DFT results

formula	space group	system	method	remark	result
ferroelectric orthorhombic hafnium oxide	-	C_O defect, charge +1, spin 1/2, on the O site with 4 Hf at a mean 2.18 Å, about C1 symmetry, nucleus: O with 4 Hf at 2.14 to 2.22 Å, 2.78 Å from the atom with the most spin	DD-PBE0 on HSE06 geometries	the electron may be partly the host's own	a_iso(¹⁷O) -7.88 MHz; ¹⁷O anisotropic HFCC A_aniso (A∥ = A_iso + 2A_aniso) -2.86 MHz; oxygen-17 quadrupole coupling constant (QCC) -1.23 MHz; net spin within the atom's Voronoi cell 0.018 electrons
α-quartz SiO2	P3221	Sc on Si's site, charge +1, spin 1, about C1 symmetry, nucleus: O with 1 Si at 1.67 Å and 1 Sc at 2.18 Å, 2.9 Å from the atom with the most spin	DD-PBE0 on HSE06 geometries	a lower, rearranged state exists	a_iso(¹⁷O) -31.1 MHz; ¹⁷O anisotropic HFCC A_aniso (A∥ = A_iso + 2A_aniso) -67.6 MHz; oxygen-17 quadrupole coupling constant (QCC) -15.1 MHz; net spin within the atom's Voronoi cell 0.905 electrons
InGaZnO4 (IGZO)	P2/m, #10	V_In defect, Ga and Zn ordered in rows, charge 0, spin 1/2, on the In site with 6 O at a mean 2.19 Å, about C1 symmetry, nucleus: O with 1 O at 1.31 Å and 1 In at 2.41 Å, part of the defect and with the most spin	hybrid DFT (HSE06)	the state is in doubt	a_iso(¹⁷O) -49.3 MHz; ¹⁷O anisotropic HFCC A_aniso (A∥ = A_iso + 2A_aniso) -87.5 MHz; net spin within the atom's Voronoi cell 0.499 electrons; local s-channel spin population (PAW-sphere projection) 0.009 electrons; p contribution to the site's PAW-sphere spin magnetisation 0.415 electrons
α-alumina	-	Hf_Al defect, charge 0, spin 1/2, about C3 symmetry, nucleus: O with 3 Al at 1.84 to 2.00 Å and 1 Hf at 2.17 Å, 2.17 Å from the atom with the most spin, mean of 3 alike	hybrid DFT (HSE06)	-	a_iso(¹⁷O) -12.9 MHz; ¹⁷O anisotropic HFCC A_aniso (A∥ = A_iso + 2A_aniso) -2.55 MHz; oxygen-17 quadrupole coupling constant (QCC) 2.52 MHz; quadrupolar asymmetry parameter η_Q 0.84; net spin within the atom's Voronoi cell 0.029 electrons; local s-channel spin population (PAW-sphere projection) 0.001 electrons
HfZrO4	Pc	Fe on Hf's site, polar orthorhombic phase, Hf and Zr in alternate (001) planes, charge +2, spin 2, about C1 symmetry, nucleus: O with 1 Fe at 1.85 Å, 2 Zr at 2.19 to 2.65 Å and 1 Hf at 2.35 Å, 1.85 Å from the atom with the most spin	PBEsol on HSE06 geometries	a lower, rearranged state exists; the ground state is unsure	a_iso(¹⁷O) -1.99 MHz; ¹⁷O anisotropic HFCC A_aniso (A∥ = A_iso + 2A_aniso) 3.76 MHz; oxygen-17 quadrupole coupling constant (QCC) -4.85 MHz; net spin within the atom's Voronoi cell 0.117 electrons
wurtzite zinc oxide	-	As_O defect, charge +1, spin 1, about C1 symmetry, nucleus: O with 4 Zn at 1.93 to 2.00 Å, 3.26 Å from the atom with the most spin, mean of 3 alike	r2SCAN on HSE06 geometries	in a test radical the isotropic part was over 25% off the all-electron value	a_iso(¹⁷O) -10.1 MHz; ¹⁷O anisotropic HFCC A_aniso (A∥ = A_iso + 2A_aniso) -4.97 MHz
β-gallium oxide	C2/m, #12	Ga_i defect, charge +2, spin 1/2, about Cs symmetry, nucleus: O with 4 Ga at 1.90 to 2.12 Å, 1.9 Å from the atom with the most spin, mean of 2 alike	r2SCAN on HSE06 geometries	this charge is never the stable one; in a test radical the isotropic part was over 25% off the all-electron value	a_iso(¹⁷O) -76.8 MHz; ¹⁷O anisotropic HFCC A_aniso (A∥ = A_iso + 2A_aniso) -9.56 MHz